Compound, Space group, Case, Theory, Result
monoclinic Rh3Pt6ZnCd2, C2/m, -, WC, "near-Fermi-level density of states (DOS, window half-width ≈ 0.4 eV) 0.819 states/eV per atom"
Al2PSb, P3m1, -3% uniaxial strain along [11-20], GLLB-SC, calculated energy band gap 0.85 eV
tetragonal Ag8Al, I4/mmm, (110) in-plane biaxial strain of +3%, r²SCAN+SOC, atomic volume 17.2 Å³/atom
orthorhombic Ga2NSb, Pmc21, 2 GPa, DFT (r2SCAN), lattice constant a 3.665 Å; unit cell dimension b 6.563 Å; c 6.095 Å; calculated density 6.235 g/cc; mean nearest-neighbor separation 2.148 Å; minimum first-shell coordination distance d_min of N 1.968 Å
tetragonal NaAlSi, P4/nmm, -, DFT (LDA), formation enthalpy -0.11 eV per atom
orthorhombic ordered Hg0.25Zn0.75Se0.25Te0.75, Pmm2, -, DFT (LDA), ΘD (elastic) 209.2 K
CaCd3O4, Pmmm, -, DFT (r2SCAN), effective mass of electrons 0.20 m_e
NbS, Pm-3m, -, r²SCAN+rVV10, "near-Fermi-level density of states (DOS, window half-width ≈ 0.2 eV) 0.531 states/eV per atom"